We ran HSE06 on r2SCAN geometries on an O atom (bonded to 2 Ga and 1 Zn; 2.51 Å from the defect) at interstitial H (charge -1; as H on metal; nearest metals Zn at 1.7 Å, Ga at 1.7 Å, Zn at 2.6 Å, Ga at 3.2 Å and In at 3.3 Å) in amorphous phase of In-Ga-Zn-O with 1:1:2 cation stoichiometry (remark: such values missed their lab check; a learned potential made the glass; usually not the lowest form at this charge; includes a lasting rearrangement of the glass) and found that its electric quadrupole coupling constant C_Q of the O-17 nucleus is 5.55 MHz.

When one impact of a neutral 25 eV Ar atom on tetragonal α-cristobalite SiO2(101) with single silanols (4.9 per square nanometre) and 4.9 added HCl per square nanometre (incident along the normal, on a line that passes 1.69 Å from H 0.7 Å above the top and 1.79 Å from O at the top, slab at 0 K, depths below the host's highest atom, negative above it) is calculated with r2SCAN molecular dynamics (remark: one trajectory, not a mean), the potential energy change at 36.9 fs is 2.21 eV, the potential energy change at 43.1 fs is 3.32 eV, the potential energy change at 66.5 fs is 14.02 eV, the potential energy change at 147.5 fs is 9.73 eV, the potential energy change at 210.5 fs is 8.50 eV and the potential energy change at 277.7 fs is 6.15 eV.

When an In atom (bonded to 5 O at 2.05 to 2.45 Å) in amorphous In-Ga oxide (In:Ga = 1:2) (defect-free, quenched sample 8) is calculated with HSE06 on r2SCAN geometries (remark: such values missed their lab check, which had only other elements; a learned potential made the glass), the C_Q(¹¹⁵In) is -357 MHz.

We ran r2SCAN with HSE06 band edges on Sr_Al in tetragonal ordered In0.5Al0.5P in P-4m2, No. 115 (in the growth that favours it most, with chemical potentials relative to the elements of -2.39 eV for Sr and -1.25 eV for Al) (remark: not converged with the cell's size; not checked against measurements) and found that its ΔEf(q = 0) with the Fermi energy at the VBM is 2.67 eV, its ΔEf(q = -1) with the Fermi energy at the VBM is 3.18 eV and its defect formation enthalpy with the Fermi energy at midgap is 2.05 eV.

We ran binary-encounter-Bethe (BEB) theory on Hartree-Fock orbitals with an ωB97M-V threshold on gaseous AlBr3(SMe2) (name: tribromo(dimethyl sulfide)aluminium) (remark: this method missed its lab check) and found that its total electron-impact ionization cross section at the peak is 23.0 Å².

When a C atom (in a molecule with no bond to the surface; bonded to 3 H and N; one of 4 alike) of intact adsorbed Mo(NtBu)2(NMe2)2 on hydroxylated α-Al2O3(0001) surface with 15.3 bridging OH groups per nm² (coverage 0.73 per nm²) is calculated with PBEsol ΔSCF on r2SCAN+rVV10 geometries (remark: its lab check passed, but had no case like this), the C 1s BE (vs. E_vac of the adsorbate-free surface, one-point calibration to experiment) is 289.82 eV.

When the reaction Zr* + 4 F* + 4 Zn(C2H5)2(g) → Zr vacancy + Zr(C2H5)4(g) + 4 ZnF(C2H5)(g) at a top Zr atom (originally bonded to 6 F) on β-ZrF4(-111) surface (1.80 nm² cell) is calculated with HSE06-D3(BJ)//r2SCAN+rVV10 (remark: r2SCAN+rVV10 missed its lab check on which materials etch), the ΔE_rxn per atom removed (overall reaction) is 7.39 eV.

When Mn on In's site in ZnInGaO4 in R3m (ordered model, charge +1, 3 unpaired electrons, no free-carrier scattering, 1e20 defects/cm³, averaged over directions) is calculated with HSE06 (partly with r2SCAN force constants) + T-matrix and Boltzmann transport (remark: the same calculation in r2SCAN missed its lab check on dopants that give free carriers; the defect's scattering is probably a little low; leaves out scattering by the defect's spin or reorientation; the change in the bonds probably reaches beyond the atoms calculated; the real, disordered material conducts heat much less well), the κ_lat at 300 K with the defect modeled as a pure force-constant perturbation is 22.7 W/(m·K).

We ran DD-PBE0 on HSE06 geometries on N_Si–Se_Si in diamond cubic silicon in Fd-3m, No. 227 (charge 0, spin 1/2, about C3v symmetry, nucleus: Si with 4 Si at 2.36 Å, 5.88 Å from the atom with the most spin, mean of 6 alike) (remark: the cell is far too small for this state; sensitive to the k-mesh; the isotropic part lacks core polarization) and found that its A_iso(²⁹Si) is -14.8 MHz and its silicon-29 dipolar hyperfine coupling constant (A∥ − A_iso)/2 is -0.39 MHz.

When a C atom (in C5H5Co; bonded to H, 2 C and Co; one of 5 alike) of the adsorbed product of the step CoCp2 → Co(C5H5)* + C5H5* on pristine molybdenum (110) substrate (coverage 0.89 per nm²) is calculated with RPBE ΔSCF on r2SCAN+rVV10 geometries (remark: not checked against measurements; the product may have lower forms), the C 1s BE shift from C with 4 bonded H neighbors in CH4 vapor (WF of the adsorbate-free surface added) is -1.85 eV.

When Sn_Ga–V_As in zinc-blende gallium(III) arsenide in F-43m, No. 216 (net spin 0 μB at charge 0 and 1 μB at charge -1) is calculated with HSE06 hybrid DFT (remark: the same atoms are lower as another defect), the ΔQ in the one-dimensional configuration coordinate diagram (0/-1) is 5.29 amu^½ Å and the maximum ionic displacement between the 0 and -1 charge states is 0.57 Å.

We ran r2SCAN molecular dynamics on a recoiling Te atom in Sb2Te3 (tetradymite structure, bonded to 6 Sb, 140-atom cell at 0 K, at r2SCAN+rVV10's lattice, kicked about 3° off [0001], 48° from pointing at a bonded neighbour, on a line that passes 2.4 Å from the Sb atom 2.1 Å ahead) (remark: not checked against measurements) and found that its stored defect energy after relaxation (10.9 eV PKA) is 3.60 eV and its stored defect energy after relaxation (11.9 eV PKA) is 4.32 eV.